Calculated properties

At the r2SCAN + spin-orbit coupling level, PtTe (space group R-3m) (r2SCAN structure) (remark: without dispersion, so weakly bound layers or chains may lie too far apart) shows a specific Sharvin conductance, (0001) plane of 0.440 ×10¹⁵ S/m², a specific Sharvin conductance, (10-10) plane of 0.649 ×10¹⁵ S/m², a specific Sharvin conductance, (11-20) plane of 0.653 ×10¹⁵ S/m² and a specific Sharvin conductance, (10-11) plane of 0.647 ×10¹⁵ S/m².
At the PBEsol level, Na3Hg2 (space group P42/mnm) (r2SCAN structure) shows a specific Sharvin conductance, (001) plane of 0.361 ×10¹⁵ S/m², a specific Sharvin conductance, (100) plane of 0.222 ×10¹⁵ S/m², a specific Sharvin conductance, (110) plane of 0.226 ×10¹⁵ S/m², a specific Sharvin conductance, (101) plane of 0.325 ×10¹⁵ S/m² and a specific Sharvin conductance, (111) plane of 0.304 ×10¹⁵ S/m².
At the LAK level, AlB2 (aluminum diboride) (space group P6/mmm) (remark: not checked against measurements) shows a specific Sharvin conductance, (0001) plane of 1.02 ×10¹⁵ S/m², a specific Sharvin conductance, (10-10) plane of 0.743 ×10¹⁵ S/m², a specific Sharvin conductance, (11-20) plane of 0.708 ×10¹⁵ S/m², a specific Sharvin conductance, (10-11) plane of 0.826 ×10¹⁵ S/m² and an average Sharvin conductance per unit area over all plane orientations of 0.822 ×10¹⁵ S/m².
According to HSE06, CsK2 (space group P63/mmc) (r2SCAN structure) has a specific Sharvin conductance, (0001) plane of 0.202 ×10¹⁵ S/m², a specific Sharvin conductance, (10-10) plane of 0.191 ×10¹⁵ S/m², a specific Sharvin conductance, (11-20) plane of 0.191 ×10¹⁵ S/m² and a specific Sharvin conductance, (10-11) plane of 0.202 ×10¹⁵ S/m².
At the r2SCAN + spin-orbit coupling level, NbSiAs (space group P4/nmm) (r2SCAN structure) shows a specific Sharvin conductance, (001) plane of 0.118 ×10¹⁵ S/m², a specific Sharvin conductance, (100) plane of 0.145 ×10¹⁵ S/m², a specific Sharvin conductance, (110) plane of 0.147 ×10¹⁵ S/m², a specific Sharvin conductance, (101) plane of 0.145 ×10¹⁵ S/m² and a specific Sharvin conductance, (111) plane of 0.145 ×10¹⁵ S/m².
At the r2SCAN level, LaPdAs (space group P63/mmc) (r2SCAN structure) shows a specific Sharvin conductance, (0001) plane of 0.0245 ×10¹⁵ S/m², a specific Sharvin conductance, (10-10) plane of 0.0622 ×10¹⁵ S/m², a specific Sharvin conductance, (11-20) plane of 0.0618 ×10¹⁵ S/m² and a specific Sharvin conductance, (10-11) plane of 0.0577 ×10¹⁵ S/m².
According to HSE06, Bi2Ta3S6 (space group P63/mcm) (r2SCAN structure) has a specific Sharvin conductance, (0001) plane of 0.132 ×10¹⁵ S/m², a specific Sharvin conductance, (10-10) plane of 0.221 ×10¹⁵ S/m², a specific Sharvin conductance, (11-20) plane of 0.224 ×10¹⁵ S/m² and a specific Sharvin conductance, (10-11) plane of 0.226 ×10¹⁵ S/m².
According to r2SCAN, TiAs2-type hafnium diantimonide (r2SCAN structure, axes c < a < b) has a specific Sharvin conductance, (001) plane of 0.0905 ×10¹⁵ S/m², a specific Sharvin conductance, (100) plane of 0.0674 ×10¹⁵ S/m², a specific Sharvin conductance, (010) plane of 0.105 ×10¹⁵ S/m², a specific Sharvin conductance, (110) plane of 0.0806 ×10¹⁵ S/m², a specific Sharvin conductance, (101) plane of 0.0890 ×10¹⁵ S/m² and a specific Sharvin conductance, (011) plane of 0.0931 ×10¹⁵ S/m².
According to PBEsol, BaPdAs (space group P-6m2) (r2SCAN structure) (remark: without dispersion, so weakly bound layers or chains may lie too far apart) has a specific Sharvin conductance, (0001) plane of 0.139 ×10¹⁵ S/m², a specific Sharvin conductance, (10-10) plane of 0.514 ×10¹⁵ S/m², a specific Sharvin conductance, (11-20) plane of 0.522 ×10¹⁵ S/m² and a specific Sharvin conductance, (10-11) plane of 0.423 ×10¹⁵ S/m².
According to HSE06, tetragonal lanthanum dicarbide (r2SCAN structure) has a specific Sharvin conductance, (001) plane of 0.697 ×10¹⁵ S/m², a specific Sharvin conductance, (100) plane of 0.558 ×10¹⁵ S/m², a specific Sharvin conductance, (110) plane of 0.524 ×10¹⁵ S/m², a specific Sharvin conductance, (101) plane of 0.597 ×10¹⁵ S/m² and a specific Sharvin conductance, (111) plane of 0.553 ×10¹⁵ S/m².
According to LAK, Rh3P2 (space group P-4m2) (r2SCAN structure) (remark: the lattice has imaginary phonons at 295 K in one or more functionals) has a specific Sharvin conductance, (001) plane of 0.522 ×10¹⁵ S/m², a specific Sharvin conductance, (100) plane of 0.481 ×10¹⁵ S/m², a specific Sharvin conductance, (110) plane of 0.463 ×10¹⁵ S/m², a specific Sharvin conductance, (101) plane of 0.477 ×10¹⁵ S/m² and a specific Sharvin conductance, (111) plane of 0.462 ×10¹⁵ S/m².
At the HSE06 level, La3Sn7 (space group Cmmm) (r2SCAN structure, axes a < c < b) shows a specific Sharvin conductance, (111) plane of 0.320 ×10¹⁵ S/m².
At the PBEsol level, LiSr2Ge3 (space group Pnnm) (r2SCAN structure, axes c < a < b) shows a specific Sharvin conductance, (111) plane of 0.240 ×10¹⁵ S/m².
According to HSE06, La4C2Br5 (space group Immm) (r2SCAN structure, axes a < b < c) (remark: without dispersion, so weakly bound layers or chains may lie too far apart) has a specific Sharvin conductance, (111) plane of 0.172 ×10¹⁵ S/m².
According to PBEsol, AuPb3 (space group I-42m) (r2SCAN structure) has a specific Sharvin conductance, (001) plane of 0.443 ×10¹⁵ S/m², a specific Sharvin conductance, (100) plane of 0.319 ×10¹⁵ S/m², a specific Sharvin conductance, (110) plane of 0.316 ×10¹⁵ S/m², a specific Sharvin conductance, (101) plane of 0.427 ×10¹⁵ S/m² and a specific Sharvin conductance, (111) plane of 0.413 ×10¹⁵ S/m².
According to LAK, shandite-type Rh3Pb2Se2 (r2SCAN structure) has a specific Sharvin conductance, (0001) plane of 0.242 ×10¹⁵ S/m², a specific Sharvin conductance, (10-10) plane of 0.280 ×10¹⁵ S/m², a specific Sharvin conductance, (11-20) plane of 0.279 ×10¹⁵ S/m² and a specific Sharvin conductance, (10-11) plane of 0.280 ×10¹⁵ S/m².